{"formula": "MnPd₃Ni₄", "sg": "Immm", "xc": "PBEsol", "magnetic moment [μB per atom]": 0.93}
{"formula": "Mn₄Pt₅", "sg": "I4/mmm", "xc": "r2SCAN", "magnetic moment [μB per atom]": 2.00}
{"formula": "Ru₂Ag₂Co", "sg": "R3m", "xc": "r2SCAN", "magnetic moment [μB per atom]": 0.34}
{"formula": "MnFe₂Ni", "sg": "P4/mmm", "case": "-1.6% (001) biaxial strain", "xc": "r2SCAN", "magnetic moment [μB per atom]": 2.45}
{"formula": "Dy₃Li₃Si₂Ge", "sg": "P-62m", "xc": "PBEsol", "magnetic moment [μB per atom]": 1.63}
{"formula": "FePd2Ni", "sg": "P2/m", "case": "at 8 GPa", "xc": "MN15-L", "magnetic moment [μB per atom]": 1.15}
{"formula": "Sr2NiReO6", "sg": "I4/m", "xc": "LDA", "magnetic moment [μB per atom]": 0.17}
{"formula": "LaFe2AlO6", "sg": "P4/mmm", "xc": "optPBE-vdW", "magnetic moment [μB per atom]": 0.53}
{"formula": "ZrCrAs", "sg": "Pnma", "xc": "HISS", "magnetic moment [μB per atom]": 0.00}
{"formula": "Co2PtAl3", "sg": "P3m1", "xc": "LDA", "magnetic moment [μB per atom]": 0.51}
{"formula": "TiFePb", "sg": "Cmcm", "xc": "r2SCAN", "magnetic moment [μB per atom]": 0.00}
{"formula": "Co3Pd2", "sg": "P4/mmm", "case": "on the lattice of Co3Ni2", "xc": "r2SCAN", "magnetic moment [μB per atom]": 1.24}